Simulation summary

With PET-OMat-S+D3(BJ) (machine-learned potential), we obtain for Cl6 Li1 Rb1 Sn1 (space group P312) (-1.6% (0001) biaxial strain) a wavenumber of the lowest-lying optical phonon at the Brillouin zone centre (negative if imaginary) of 51.29 cm^-1.

Calculations on PtAu2Zn (space group P4/mmm) with DFT (r2SCAN) yield a resistivity–mean free path product in the basal plane of 15.60 10⁻¹⁶ Ω m² and a ρλ along the c-axis of 34.80 10⁻¹⁶ Ω m².